Q: What does r2SCAN+rVV10 give for the reaction Hf(NMe2)4 → C8H23HfN4* + H* (by C-H scission; Hf(NMe2)4 = tetrakis(dimethylamido)hafnium) at a full inhibitor layer of ethanol (bound by EtOH → C2H5O* + ½ H2; 5.7 per nm²), less one molecule per cell, on bare Ru(0001) slab (lateral cell area: 1.57 nm²) (remark: an unconfirmed saddle; the inhibitors move aside, over an unknown barrier)?
A: The net Bader charge of the reacting C atom at the TS is 0.28 e and the net Bader charge of the reacting H atom at the TS is -0.11 e.